Computed values

[r²SCAN] Zr3O (space group R-3c), interstitial Be: binding energy (BE) of one additional Be atom = -1.54 eV, volume change on inserting one Be atom = 10.7 Å3, total magnetic moment of the cell with one extra Be atom relative to the pristine cell = 0.00 Bohr magnetons
[r²SCAN] W2N3 (space group Cm), Be in an interstitial position (Be_i): binding energy (BE) of one additional Be atom = 0.57 eV, volume change on inserting one Be atom = 3.7 Å3, total magnetic moment of the cell with one extra Be atom relative to the pristine cell = 1.48 Bohr magnetons
[r²SCAN] MoNi2Rh (space group Pmm2), Be in an interstitial position (Be_i): binding energy (BE) of one additional Be atom = -0.82 eV, volume change on inserting one Be atom = 8.6 Å3, total magnetic moment of the cell with one extra Be atom relative to the pristine cell = 0.00 Bohr magnetons
[r²SCAN] Mo4N3 (space group Imm2), Be in an interstitial position (Be_i): binding energy (BE) of one additional Be atom = -2.16 eV, volume change on inserting one Be atom = 7.6 Å3, total magnetic moment of the cell with one extra Be atom relative to the pristine cell = 0.00 Bohr magnetons